{"formula": "zinc-blende CdS", "sg": "F-43m", "xc": "PBE", "remark": "doubtful: it includes the strain energy of another functional's geometry", "energy relative to wurtzite [meV per atom]": -1.07}